Simulation summary

With rev-vdW-DF2, we obtain for an ordered monolayer of the thiol C10H5F17S (R-SH → RS* + ½ H2, R = 1H,1H,2H,2H-perfluorodecyl) on bare CoSi2(111), ending in a Si-Co-Si trilayer (coverage 2.73 molecules nm⁻², 1 per surface cell) (remark: this kind of calculation missed its lab check) a SAM thickness (uncoated surface's top atom to molecules' top atom, H atoms excluded) of 11.7 Å.

With rev-vdW-DF2, we obtain for an ordered monolayer of the alcohol C18H38O (R-OH → RO* + H*, R = octadecyl, H* on a surface anion) on clean (10$\bar{1}$0) facet of GaN (coverage 4.06 molecules nm⁻², 2 per surface cell) (remark: this kind of calculation missed its lab check) a SAM thickness (uncoated surface's top atom to molecules' top atom, H atoms excluded) of 17.6 Å.

With rev-vdW-DF2, we obtain for an ordered monolayer of the thiol C4H10S (R-SH → RS* + ½ H2, R = butyl) on pristine (110) facet of Nb (coverage 3.72 molecules nm⁻², 2 per surface cell) (remark: this kind of calculation missed its lab check) a SAM thickness (uncoated surface's top atom to molecules' top atom, H atoms excluded) of 5.9 Å.

With rev-vdW-DF2, we obtain for an ordered monolayer of the phosphonic acid C6H2F5O3P (R-PO(OH)2 → RPO3H* + H*, R = pentafluorophenyl, H* on a surface anion) on clean (10$\bar{1}$0) facet of AlN (coverage 4.32 molecules nm⁻², 2 per surface cell) (remark: this kind of calculation missed its lab check; protons moved, so the layer isn't quite the equation's product; the molecules pull a cation off the surface, and may etch it) a SAM thickness (uncoated surface's top atom to molecules' top atom, H atoms excluded) of 8.3 Å.

Calculations on an ordered monolayer of the aminosilane C10H12F5NSi (O-H* + R-SiMe2(NMe2) → O-SiMe2R* + HNMe2, R = pentafluorophenyl) on β-Si3N4(0001) with 6.0 OH and 6.0 NH per nm² (2 molecules per nm², 1 per cell) with rev-vdW-DF2 (remark: this kind of calculation missed its lab check) yield a SAM thickness (uncoated surface's top atom to molecules' top atom, H atoms excluded) of 4.9 Å.

Calculations on an ordered monolayer of the phosphonic acid C4H11O3P (R-PO(OH)2 → RPO3H* + ½ H2, R = butyl) on pristine (111) facet of Pd (coverage 3.81 molecules nm⁻², 1 per surface cell) with rev-vdW-DF2 (remark: this kind of calculation missed its lab check; r2SCAN+rVV10's magnetism here may be an artefact) yield a SAM thickness (uncoated surface's top atom to molecules' top atom, H atoms excluded) of 6.1 Å.

Calculations on an ordered monolayer of the thiol C8H18S (R-SH → RS* + H*, R = octyl, H* on a surface anion) on bare hexagonal La2O3(0001) (3.74 molecules per nm², 2 per cell) with rev-vdW-DF2 (remark: this kind of calculation missed its lab check; includes a rearrangement of the surface) yield a SAM thickness (uncoated surface's top atom to molecules' top atom, H atoms excluded) of 9.0 Å.

Calculations on an ordered monolayer of the thiol C11H25NS (R-SH → RS* + ½ H2, R = 11-aminoundecyl) on bare Rh(111) (4.6 molecules per nm², 2 per cell) with rev-vdW-DF2 (remark: this kind of calculation missed its lab check) yield a SAM thickness (uncoated surface's top atom to molecules' top atom, H atoms excluded) of 13.9 Å.

Calculations on an ordered monolayer of the sulfonic acid C4H10O3S (R-SO3H → RSO3* + ½ H2, R = butyl) on pristine (111) facet of Ag (coverage 4.63 molecules nm⁻², 1 per surface cell) with rev-vdW-DF2 (remark: this kind of calculation missed its lab check) yield a SAM thickness (uncoated surface's top atom to molecules' top atom, H atoms excluded) of 7.2 Å.

With rev-vdW-DF2, we obtain for an ordered monolayer of the silanetriol C6H8O3Si (O-H* + R-Si(OH)3 → O-Si(OH)2R* + H2O, R = phenyl) on α-Al$_2$O$_3$(1$\bar{1}$02), hydroxylated with 4.1 singly coordinated (terminal) OH and 4.1 bridging OH per nm² (coverage 4.11 molecules nm⁻², 2 per surface cell) (remark: this kind of calculation missed its lab check; the silanes aren't cross-linked; protons moved, so the layer isn't quite the equation's product) a SAM thickness (uncoated surface's top atom to molecules' top atom, H atoms excluded) of 5.0 Å.

With rev-vdW-DF2, we obtain for an ordered monolayer of the amine C6H7N (R-NH2 → RNH2*, R = phenyl) on clean β-Mo$_2$N (001) surface (coverage 3.69 molecules nm⁻², 2 per surface cell) (remark: this kind of calculation missed its lab check; r2SCAN+rVV10's magnetism here may be an artefact; a ring has leant over, and binds through its carbons) a SAM thickness (uncoated surface's top atom to molecules' top atom, H atoms excluded) of 3.9 Å.

Calculations on an ordered monolayer of the silanetriol C12H12O3Si (O-H* + R-Si(OH)3 → O-Si(OH)2R* + H2O, R = biphenyl-4-yl) on 4H-polytype SiC(0001) with every topmost Si atom bearing one OH (coverage 4.07 molecules nm⁻², 2 per surface cell) with rev-vdW-DF2 (remark: this kind of calculation missed its lab check; on the hexagonally stacked one of this polytype's two terraces; the silanes aren't cross-linked) yield a SAM thickness (uncoated surface's top atom to molecules' top atom, H atoms excluded) of 9.3 Å.

With rev-vdW-DF2, we obtain for an ordered monolayer of the sulfonic acid C10H5F17O3S (R-SO3H → RSO3* + ½ H2, R = 1H,1H,2H,2H-perfluorodecyl) on bare RuAl(110) (3.19 molecules per nm², 2 per cell) (remark: this kind of calculation missed its lab check; r2SCAN+rVV10's magnetism here may be an artefact) a SAM thickness (uncoated surface's top atom to molecules' top atom, H atoms excluded) of 14.4 Å.